Computed values

At the DFT-r2SCAN level, a (151)-oriented orthorhombic intermetallic PtZn4 surface in Cmcm shows a surface energy of 0.97 J/m².
At the r2SCAN+rVV10 level, a (2-1-16)-oriented trigonal Bi2PTe3IBr2 surface in P31m shows a surface energy of 0.37 J/m².
According to r2SCAN+rVV10, a (11-20)-oriented rhombohedral LiGeN surface in R3m has a surface energy of 0.94 J/m².
At the DFT-r2SCAN level, a (001)-oriented tetragonal intermetallic NbZn2Ga surface in P4/mmm shows a surface energy of 1.79 J/m².
At the DFT-r2SCAN level, a (100)-oriented orthorhombic intermetallic Rb2KAg9Au6 surface in Pnma shows a surface energy of 0.55 J/m².
According to r2SCAN+rVV10, a (221)-oriented surface of tetragonal PbSe3 (lead selenide) in P-421m (remark: may be polar) has a surface energy of 0.43 J/m².
According to DFT-r2SCAN, a (001)-oriented tetragonal ordered Mg0.75Cd0.25Se0.125S0.875 surface in I4/mmm has a surface energy of 0.43 J/m².
At the DFT-r2SCAN level, the (01-12) surface of MgGa2HfN4 in R-3m shows a surface energy of 1.27 J/m².
According to DFT-r2SCAN, a (10-11)-oriented rhombohedral Mo2CH surface in R-3m has a surface energy of 2.32 J/m².
At the DFT-r2SCAN level, a (210)-oriented surface of tetragonal Ta2BeB2 (tantalum beryllium boride) in P4/mbm shows a surface energy of 2.74 J/m².
At the DFT-r2SCAN level, the (11-20) surface of Zn4Zr3TiN8 in P3m1 shows a surface energy of 1.83 J/m².
At the DFT-r2SCAN level, a (101)-oriented orthorhombic Ti2NbPt3Al2Ge surface in Imm2 shows a surface energy of 1.70 J/m².
According to DFT-r2SCAN, a (110)-oriented surface of orthorhombic CoFe4Te4 (cobalt iron telluride) in Pmm2 has a surface energy of 0.81 J/m².
At the DFT-r2SCAN level, a (30-32)-oriented surface of hexagonal Ti3BeB5 (titanium beryllium boride) in P-62m shows a surface energy of 3.43 J/m².
At the r2SCAN+rVV10 level, a (112)-oriented tetragonal Nb5GeSb2 surface in I4/mcm shows a surface energy of 1.84 J/m².
At the DFT-r2SCAN level, a (210)-oriented cubic calcium dioxide surface in Pa-3 shows a surface energy of 0.88 J/m².